DFT results

K2HgBrCl3 (Cm) by DFT-HSE06 -> calculated bandgap energy 3.5 eV
PdPtSn2S8 (P-1) by DFT-PBEsol -> effective mass of electrons 0.57 m₀